r2SCAN+rVV10 predicts that Fe<sub>3</sub>CoNi<sub>8</sub> [Cmmm, No. 65] (+0.5% equibiaxial strain in (001)) has a density of states within about 0.4 eV of the Fermi energy of 0.521 states/eV per atom, an electron spin polarization in an energy window around E<sub>F</sub> of -47.45 % and a largest on-site spin moment of 3.125 Bohr magnetons.
WC gives Hf4MoSi3C8 [P3m1] a density of states within about 0.4 eV of the Fermi energy of 0.247 states/eV per atom.
r2SCAN meta-GGA predicts that Sc3IrRhGe [I4/mmm] has a density of states within about 0.4 eV of the Fermi energy of 0.368 states/eV per atom.
rev-vdW-DF2 gives TaWMo<sub>2</sub>Se<sub>8</sub> [P-6m2, No. 187] a density of states within about 0.4 eV of the Fermi energy of 0.226 states/eV per atom.
r2SCAN meta-GGA predicts that Sb<sub>3</sub>Ga<sub>4</sub>P<sub>6</sub>As [R3m, No. 160] has a density of states within about 0.4 eV of the Fermi energy of 0.298 states/eV per atom.
DFT (PBEsol) predicts that Ti<sub>2</sub>Co<sub>3</sub>Zn [P-3m1, No. 164] has a density of states within about 0.4 eV of the Fermi energy of 0.790 states/eV per atom.
HSE06 hybrid DFT gives PdNi<sub>12</sub>Ag<sub>3</sub> [P4/mmm, No. 123] (remark: doubtful: the cells may be in different spin or electronic states, so their differences needn't come from the stated change) a density of states within about 0.4 eV of the Fermi energy of 0.389 states/eV per atom, an electron spin polarization in an energy window around E<sub>F</sub> of -43.47 % and a largest on-site spin moment of 1.034 Bohr magnetons.
MS-B86bl predicts that Mg<sub>2</sub>FeO<sub>4</sub> [Cmmm, No. 65] (magnetic configuration: parallel) has a density of states within about 0.4 eV of the Fermi energy of 0.306 states/eV per atom, an electron spin polarization in an energy window around E<sub>F</sub> of -100 % and a largest on-site spin moment of 1.759 Bohr magnetons.
WC gives TaNbZn<sub>4</sub>Tl<sub>2</sub> [P4/mmm, No. 123] a density of states within about 0.4 eV of the Fermi energy of 0.316 states/eV per atom.
mBEEF gives W<sub>2</sub>Pt<sub>2</sub>AlCu [P2<sub>1</sub>/m, No. 11] a density of states within about 0.4 eV of the Fermi energy of 0.522 states/eV per atom.
HSE06 hybrid DFT gives GaAl5N5Sb [P3m1] a density of states within about 0.4 eV of the Fermi energy of 0.070 states/eV per atom.
DFT-LDA predicts that PdRu<sub>6</sub>Sn<sub>4</sub> [P3m1, No. 156] (pressurized to 9 GPa) has a density of states within about 0.4 eV of the Fermi energy of 0.960 states/eV per atom and a largest on-site spin moment of 0.000 Bohr magnetons.
r2SCAN+D3(BJ) gives Fe8S4TeSe3 [I4mm] (+1.2% uniaxial strain along [100]) a density of states within about 0.4 eV of the Fermi energy of 0.642 states/eV per atom, a ΔE vs. the undeformed cell of 0.632 meV/atom and a uniaxial tensile stress (negative in compression) of 1.122 GPa.
r2SCAN+D3(BJ) gives ZrNbSnS6 [P-31c] a density of states within about 0.4 eV of the Fermi energy of 0.245 states/eV per atom.
DFT (PBEsol) gives AgBi<sub>2</sub>F<sub>8</sub> [C2/m, No. 12] (pressurized to 10 GPa) a density of states within about 0.4 eV of the Fermi energy of 0.497 states/eV per atom.
MS0 predicts that Hf<sub>2</sub>Cr<sub>3</sub>Si [P6<sub>3</sub>/mmc, No. 194] has a density of states within about 0.4 eV of the Fermi energy of 0.844 states/eV per atom.
r2SCAN meta-GGA gives Ca8Zn6AlCd [Cmmm] a density of states within about 0.4 eV of the Fermi energy of 0.610 states/eV per atom.
HSE06 hybrid DFT gives Sc<sub>3</sub>Hf<sub>2</sub>TaPt<sub>6</sub> [Cmmm, No. 65] a density of states within about 0.4 eV of the Fermi energy of 0.564 states/eV per atom.
HSE06 hybrid DFT gives InAl<sub>3</sub>As<sub>4</sub> [Fmmm, No. 69] a density of states within about 0.4 eV of the Fermi energy of 0.341 states/eV per atom.
LAK predicts that Ti<sub>2</sub>NbCo<sub>4</sub>Ge<sub>4</sub> [Immm, No. 71] (+1.5% equibiaxial strain in (010)) has a density of states within about 0.4 eV of the Fermi energy of 0.661 states/eV per atom.
vdW-DF2 predicts that In<sub>5</sub>GaN<sub>5</sub>As [P3m1, No. 156] has a density of states within about 0.4 eV of the Fermi energy of 0.125 states/eV per atom.
r2SCAN meta-GGA predicts that BaV<sub>4</sub>O<sub>6</sub> [P4/mmm, No. 123] has a density of states within about 0.4 eV of the Fermi energy of 0.377 states/eV per atom, a Hill shear modulus of 137.2 GPa, a VRH Young's modulus of 338.7 GPa, a stiffness matrix element C11 of 458.3 GPa, a stiffness matrix element C12 of 106.9 GPa and a stiffness matrix element C13 of 117.1 GPa.
rSCAN predicts that PtCoNi<sub>2</sub>Si<sub>8</sub> [R-3m, No. 166] (pressurized to 6 GPa) has a density of states within about 0.4 eV of the Fermi energy of 0.183 states/eV per atom.
SOGGA predicts that Fe<sub>2</sub>GaC [P-6m2, No. 187] (-3% equibiaxial strain in (10-10)) has a density of states within about 0.4 eV of the Fermi energy of 0.657 states/eV per atom and a largest on-site spin moment of 1.202 Bohr magnetons.
DFT-LDA predicts that AgFe<sub>2</sub>SbTe<sub>4</sub> [Aem2, No. 39] has a density of states within about 0.4 eV of the Fermi energy of 0.860 states/eV per atom, an electron spin polarization in an energy window around E<sub>F</sub> of 5.10 % and a largest on-site spin moment of 2.459 Bohr magnetons.
DFT-LDA gives TiVNb<sub>2</sub>S<sub>8</sub> [P-3m1, No. 164] a density of states within about 0.4 eV of the Fermi energy of 0.559 states/eV per atom, an electron spin polarization in an energy window around E<sub>F</sub> of 7.49 % and a largest on-site spin moment of 0.688 Bohr magnetons.
AM05 predicts that TaV<sub>2</sub>Ni<sub>6</sub>Cd<sub>3</sub> [Cmmm, No. 65] has a density of states within about 0.4 eV of the Fermi energy of 0.840 states/eV per atom.
DFT-LDA predicts that TaW<sub>3</sub>Se<sub>8</sub> [P-6m2, No. 187] (ε_[11-20] = -1%, uniaxial) has a density of states within about 0.4 eV of the Fermi energy of 0.203 states/eV per atom.
HSE06 hybrid DFT predicts that Pd<sub>5</sub>Sn [Pmmn, No. 59] (at the lattice parameters of Pd<sub>5</sub>Al) has a density of states within about 0.4 eV of the Fermi energy of 0.410 states/eV per atom.
r2SCAN meta-GGA predicts that Sr<sub>4</sub>Hf<sub>3</sub>RuO<sub>12</sub> [P4/mmm, No. 123] (at the lattice parameters of Ba<sub>4</sub>Hf<sub>3</sub>RuO<sub>12</sub>) has a density of states within about 0.4 eV of the Fermi energy of 0.110 states/eV per atom, an electron spin polarization in an energy window around E<sub>F</sub> of -74.78 % and a largest on-site spin moment of 1.622 Bohr magnetons.
DFT (PBEsol) gives PtNi4 [I4/mmm] (spins alternating (100) planes) (remark: doubtful: a label or description may not fit the structure that was computed) a density of states within about 0.4 eV of the Fermi energy of 1.802 states/eV per atom, a largest on-site spin moment of 0.573 Bohr magnetons and an energy with respect to the ferromagnetically initialized state of 22.26 meV per Ni atom.
r2SCAN meta-GGA predicts that W<sub>2</sub>MoSiC<sub>4</sub> [P3m1, No. 156] (-2% equibiaxial strain in (0001)) has a density of states within about 0.4 eV of the Fermi energy of 0.467 states/eV per atom, a ΔE vs. the undeformed cell of 11.82 meV/atom and a ⟨σ<sub>∥</sub>⟩ (tension positive) of -8.257 GPa.